{"formula": "CaAsP2", "sg": "P-1", "xc": "hybrid DFT (HSE06)", "calculated energy gap [eV]": 1.06}